Formula, Symmetry, System, Functional, Calculated band gap E_g [eV], expt.
MgO, Pm-3m, under an applied pressure of 16 GPa, DFT-HSE06, 5.2, MgO (Fm-3m) at ambient pressure: band gap = 7.8 eV (direct)
C4H3F2N, Pbca, at 3 GPa, rVV10, 2.9, -
Cu3Sc3SiSe8, P-4, -, LC-ωPBE, 7.4, -
LaNiRuGe2, I-4m2, -, DFT-HSE06, 0.0, -
PbS, P63mc, +2% (0001) biaxial strain, DFT-HSE06, 0.7, unstrained PbS (Fm-3m): band gap = 0.41 eV (direct)
GeSn2S3Se3, R3, lattice parameters set to HfSn2S3Se3 values, r2SCAN+rVV10, 1.0, -
In2Al2STe3, P3m1, lattice parameters set to In2Ga2STe3 values, HSE06+D3(BJ), 1.1, -
RbLiHgSe2, I-4m2, -, DFT-HSE06, 1.6, -
N-Nb2O5, -, -, SCAN+rVV10, 2.0, Nb2O5 (phase not stated): band gap = 3.4 eV (n-type)
BeP2, P21/c, -, DFT-PBEsol, 0.9, -
n-decane (C10H22), -, under an applied pressure of 0.5 GPa, DFT (LDA), 6.3, -
TiNb2Mo3, Cmmm, "+1.5% biaxial strain in (010), no Poisson relaxation", PBEsol+DMFT, 0.0, -
W, Pm-3n, -1.5% uniaxial strain along [110], DFT-r2SCAN, 0.0, "unstrained W (β, Pm-3n): band gap = 0 eV (a metal, no gap)"
NiLi2Mn2O6, R3, -, PBEsol+DMFT, 2.4, -
YTaO4, Cmc21, lattice parameters set to BiTaO4 values, r2SCAN+rVV10, 3.9, unstrained YTaO4 (phase not stated): optical gap = 5.2 eV (luminescence excitation spectrum)
Ca2TaO3, Immm, under an applied pressure of 16 GPa, WC, 0.0, -
alpha-As2Te3, C2/m, -0.8% biaxial strain in the (100) plane, r2SCAN-L, 0.5, "unstrained As2Te3 (monoclinic, C2/m): band gap = 1.0 eV (0 K)"
Ba2ZnWO6, Fm-3m, -, DFT-HSE06, 4.3, -
Mo2As2P, Amm2, -, DFT-HSE06, 0.0, -
C13H11Br2N2Sb, Cm, +1% (001) biaxial strain, DFT-r2SCAN, 2.3, -
TaIr3Al2, P63/mmc, -, DFT-HSE06, 0.0, -
RhSn2, Cmce, "[100] axis strained by +2%, remaining dimensions unchanged", HSE12, 0.0, "unstrained RhSn2 (C16, I4/mcm): band gap = 0 eV (a metal, no gap)"
Li2MgSnTe4, I-4, -, DFT-HSE06, 2.0, -
Hg3Zn2Te5, R-3m, -, SG4, 0.0, -